First-principles data

H-terminated Ge(100)-(2×1) (one H per dimer atom), band of the N-C stretch of CH3 bonded to N (mixed with the C-C stretch of CH3 bonded to C; the lower in wavenumber of 2 such; 3 modes per cell) at the reacting site after the step Ge-H* + Hf(NEtMe)4 → Ge-Hf(NEtMe)3* + HNEtMe, cell area 1.3 nm² by rev-vdW-DF2 (remark: the product may have lower forms) → ω_harm (intensity-weighted mean) 992 cm^-1
the aqueous cleavage of the Sn-O bond of Sn(CH3)2(OH)-OSn(OH)2CH3 (a cluster model of a tin-oxo resist) by HF with H3O⁺, 3 further explicit waters, etchant at 1 mol/L, its parts already together, a path on which the metal first binds the new group by ωB97M-V/C-PCM//B3LYP-D4 (remark: this method missed its lab check; the change with temperature is unreliable; a lower path may exist; the metal has fewer neighbors than in many solids, so may react far more easily than its film; the metal may hold too few waters; ωB97M-V's barriers on metals are below measured ones; forms with a further bridge, which can be much lower, were left out) → common logarithm of the transition-state theory (TST) rate per bond per second with 1 molar pre-associated etchant at 80 °C 9.3
reaction Ti(N(CH3)2)2Cl2* → Ti(CH3NCH2)(N(CH3)2)Cl2* + H* on Si-terminated C54-TiSi2(111) precovered with 8.8 Cl per nm², surface cell area 1.36 nm² by RPBE//rev-vdW-DF2 (remark: the barrier may be too high, as the path starts above the reactants' lowest state; the surface itself rearranges; counts from the reactant's rearranged layer; the top may be too high, as its layer is in a higher form than the reactant's; the search may have missed a lower arrangement of the layer; may include a further rebuilding of the surface; it binds differently on the clean surface) → change in apparent activation energy relative to the clean surface, both measured from the gas phase 1.14 eV
amorphous In-Zn oxide (In:Zn = 5:1), O atom (bonded to 3 In and 1 Zn; 2.69 Å from the defect) at an O vacancy holding one H (charge +1; as H on metal; the missing O was bonded to 4 In; nearest metals In at 2.0 Å, In at 2.4 Å, In at 2.4 Å, In at 2.9 Å and In at 3.4 Å) by r2SCAN meta-GGA (remark: such values missed their lab check; a learned potential made the glass; the sign means little, as η is near 1) → C_Q(¹⁷O) -2.61 MHz, η_Q 0.98
monoclinic hafnium dioxide (P2₁/c), Ti_Hf–Nᵢ complex, total spin moment of 1 μB in the -2 charge state and 0 μB in the -3 charge state, with a metastable structure in the -2 charge state by r2SCAN meta-GGA (remark: one charge is never the lowest (negative U); the same atoms are lower as another defect; the host also self-traps holes; from an extrapolated curve; such barriers missed their lab check, and real ones can be far lower) → classical h⁺ capture barrier (CCD curve crossing, q_initial = -3) 0.08 eV
reaction Mo(CH2CHCH2)Cp(CO)2* → MoCp(CO)2* + CH2CHCH2* on Mo(110) precovered with 9.1 CO per nm², surface cell area 1.75 nm² by harmonic transition-state theory on RPBE//rev-vdW-DF2 (remark: the barrier may be far too high, as the path may not begin at the reactant's lowest pose; any barrier to entering the layer is left out; may be too fast, as any rise to the separated fragments isn't counted) → log10 of the probability of reaction per impinging gas molecule at 300 °C, provided the layer does not block it -28.2
reaction [Ta(H₃SiO₄)₂(OH)₃(H₂O)](aq) ⇌ [Ta(H₃SiO₄)₂(OH)₄]⁻(aq) + H⁺(aq), ligand, in any protonation state: silicate by r2SCAN-D4/SMD//B3LYP-D4 with 12 explicit outer waters (remark: the same calculation in ωB97M-V/SMD missed its lab check; the method's mean absolute error on like measurements is 2.6 log units) → acid dissociation exponent at 25 °C 0.0
rock-salt PbSe (Fm-3m), Sn on Se's site by r2SCAN+rVV10 with HSE06 band edges (remark: spin-orbit coupling matters here, and is left out; a charge may not be stable; this method missed its lab check) → (4+/0) thermodynamic transition level above the valence band edge 0.28 eV, (4+/0) thermodynamic transition level below the conduction band edge 0.44 eV
isolated Au adatom at a close-packed step edge of Al(100) by r2SCAN+rVV10 → adsorption energy difference between the foot of the step and the terrace (step minus terrace, negative if the step is favored) -0.210 eV
reaction Si2H6* → 2 SiH3* on Ni/Si-terminated NiSi(111) precovered with 1.3 iPr-amd per nm², 1.54 nm² cell, iPr-amd: N,N'-diisopropylacetamidinate by optB88-vdW//rev-vdW-DF2 (remark: the same calculation in rev-vdW-DF2 missed its lab check on clean surfaces' barriers; any barrier to entering the layer is left out) → saddle-point energy with respect to the gaseous reactant 0.28 eV
germanium monotelluride (R3m), polar rhombohedral structure, in compression along [10-10], other stresses relaxed by r2SCAN meta-GGA (remark: past the first instability in r2SCAN) → lateral strain ε_lat normal to the plane containing the load axis and [1̄21̄0] at 20% longitudinal compressive strain 20.1 %, lateral strain ε_lat normal to the plane containing the load axis and [1̄21̄0] at 21% longitudinal compressive strain 19.4 %, lateral strain ε_lat normal to the plane containing the load axis and [1̄21̄0] at 21.7% longitudinal compressive strain 19.2 %, lateral strain ε_lat normal to the plane containing the load axis and [1̄21̄0] at 22% longitudinal compressive strain 18.5 %, lateral strain ε_lat normal to the plane containing the load axis and [1̄21̄0] at 22.5% longitudinal compressive strain 17.7 %, lateral strain ε_lat normal to the plane containing the load axis and [1̄21̄0] at 23% longitudinal compressive strain 16.9 %
Al(CH3CH(CH2)CH3)2(EtCp) adsorbed on Al-terminated Ni2Al3(10-11) by rev-vdW-DF2 (remark: this method missed its lab check; an adsorbate's ring lies on the surface, and has nearly left its metal) → adsorption energy, with more negative values meaning stronger binding -2.16 eV, formation energy E_f with respect to solid aluminum and gaseous CH₄ and H₂ 9.89 eV